Calculated properties

1. amorphous SiO2 with 4.1 F per nm², ligand transfer F* + AlH(CH3)2 → H* + AlF(CH3)2, which hands H to a top Si atom (originally bonded to 3 O and 1 F), 1.45 nm² cell: transition-state theory on ωB97M-V//r²SCAN+rVV10 (remark: r2SCAN+rVV10 missed its lab check on barriers; a higher saddle may lie on the way; one patch of a glass that a learned potential made; the surface is metastable, as it has a lower form) log10 of the reaction rate per free site (s⁻¹) from the gas at 1 Torr and 150 °C 1.7, log10 of the reaction rate per free site (s⁻¹) from the gas at 1 Torr and 250 °C 1.4, log10 of the reaction rate per free site (s⁻¹) from the gas at 1 Torr and 350 °C 1.3, log10 k (k in s⁻¹) at 150 °C, starting from the adsorbed state 5.4, log10 k (k in s⁻¹) at 250 °C, starting from the adsorbed state 6.6, log10 k (k in s⁻¹) at 350 °C, starting from the adsorbed state 7.3